Computed values

alpha-Al₂O₃ (R3̄c), defect pair of a vacant aluminum site and hafnium substituting for aluminum, charge -1, spin 1/2, about C1 symmetry, nucleus: O with 3 Al at 1.87 to 1.99 Å, with the most spin by PBEsol on HSE06 geometries -> isotropic ¹⁷O hyperfine coupling a -25.0 MHz, axial ¹⁷O hyperfine coupling b (A∥ = a + 2b) -85.0 MHz, quadrupole coupling eQVzz/h of ¹⁷O -7.66 MHz, net spin on the atom (in its Voronoi cell) 0.555 electrons
monoclinic HfO₂ (P2₁/c), lutetium substituting for hafnium, charge 0, spin 1/2, about C1 symmetry, nucleus: O with 2 Hf at 2.11 to 2.21 Å and 1 Lu at 2.25 Å, with the most spin by PBEsol on HSE06 geometries (remark: a lower, rearranged state exists) -> isotropic ¹⁷O hyperfine coupling a -16.8 MHz, axial ¹⁷O hyperfine coupling b (A∥ = a + 2b) -66.8 MHz, quadrupole coupling eQVzz/h of ¹⁷O -7.20 MHz, net spin on the atom (in its Voronoi cell) 0.455 electrons
m-ZrO₂, technetium substituting for zirconium, charge -1, spin 1, about C1 symmetry, nucleus: O with 1 Tc at 2.00 Å and 2 Zr at 2.06 to 2.10 Å, 2.0 Å from the atom with the most spin by r²SCAN on HSE06 geometries (remark: in a test radical the isotropic part was over 25% off the all-electron value) -> isotropic ¹⁷O hyperfine coupling a -4.86 MHz, axial ¹⁷O hyperfine coupling b (A∥ = a + 2b) -3.02 MHz